Calculated properties

1. chalcopyrite GaP₀.₅As₀.₅ in I4̄2d: GGA-PBEsol (remark: doubtful: the result may have an error that comes from the set-up or the analysis) Young's modulus E in the Hill approximation 117.0 GPa, elastic modulus C11 109.4 GPa, elastic modulus C12 42.19 GPa, elastic modulus C13 48.63 GPa